Q: What does HSE06 on r²SCAN geometries give for an In atom (with a share of the trapped electrons; neighbours O at 2.06, 2.11 and 2.14 Å; nearest metal In at 2.87 Å; 2.76 Å from the defect) at an O vacancy (charge 0; the missing O was bonded to 3 In and 1 Ga; nearest metals In at 2.2 Å, Ga at 2.2 Å, In at 2.4 Å, In at 2.8 Å and In at 3.0 Å) in a-InGaZnO$_4$ at a low density of 5.53 g/cm³ (remark: such values missed their lab check, which had only other elements; a learned potential made the glass)?
A: The C_Q(¹¹⁵In) is -248 MHz and the asymmetry parameter of the nuclear quadrupole interaction is 0.54.